DFT results

Ba₂Ge₃NiPt₄ [#115], Vac_Ge[0] center (4-fold site), 30-atom supercell; r²SCAN; mean radial shift ⟨Δr⟩ of the defect's first neighbours (negative if inward): 0.209 Å; largest host-atom relaxation distance: 0.210 Å
BiGdO₃ [#8], Vac_Gd[0] center, 30-atom supercell; PBEsol; mean radial shift ⟨Δr⟩ of the defect's first neighbours (negative if inward): 0.431 Å; largest host-atom relaxation distance: 1.549 Å
2H-SnS2 [P-3m1], neutral S-on-Sn antisite, 27-atom cell; r2SCAN+D3(BJ); mean radial shift ⟨Δr⟩ of the defect's first neighbours (negative if inward): -0.095 Å; largest host-atom relaxation distance: 0.099 Å
AuCu₆In [#187], Vac_Cu[0] center (site 1 of 2), 24-atom supercell; r²SCAN; mean radial shift ⟨Δr⟩ of the defect's first neighbours (negative if inward): -0.015 Å; largest host-atom relaxation distance: 0.197 Å
Pr₃Tl [#221], Vac_Tl[0] center, 32-atom supercell; PBEsol; mean radial shift ⟨Δr⟩ of the defect's first neighbours (negative if inward): -0.047 Å; largest host-atom relaxation distance: 0.047 Å
NaMo6Se8 [R-3], neutral Se vacancy (next to 4 Mo), 30-atom cell; r²SCAN; mean radial shift ⟨Δr⟩ of the defect's first neighbours (negative if inward): 0.083 Å; largest host-atom relaxation distance: 0.384 Å
BiIn₂SbTe₄ [#10], Vac_Bi[0] center, 32-atom supercell; r²SCAN; mean radial shift ⟨Δr⟩ of the defect's first neighbours (negative if inward): 0.075 Å; largest host-atom relaxation distance: 0.113 Å
TiVCrMn [F-43m], neutral Ti vacancy, 32-atom cell; r²SCAN; mean radial shift ⟨Δr⟩ of the defect's first neighbours (negative if inward): -0.115 Å; largest host-atom relaxation distance: 0.173 Å